First-principles data

Formula  Space group  Method  Average volume per atom [Å3/atom]
Cs3RbPb4Br12  Im-3m  GGA-PBEsol  40.4
HfVAu4  P4/mmm  PET-OMat-S (machine-learned potential)  17.8
Ti4AlC2O  Amm2  GGA-PBEsol  11.6
SrRhZn  Pnma  r²SCAN  21.1